Computed values

When CeRb2Se3 (C2/m, #12) is calculated with r2SCAN+rVV10, the shortest Ce–Se bond length is 2.88 angstrom and the shortest Rb–Se bond length is 3.25 angstrom.